rhombohedral ordered Ge0.5Si2.5N4 (space group R-3m), S-for-N substitution (next to 4 Si), 1 of 16 replaced by DFT-LDA → theoretical widest gap near the Fermi level 1.046 eV, theoretical gap between filled and empty levels 0.000 eV
hexagonal ScCu2N2Cl (space group P-6m2), (11-20) surface, 6.3 Å slab by GGA-PBEsol → density of states within about 0.2 eV of the Fermi level 0.745 states/eV per atom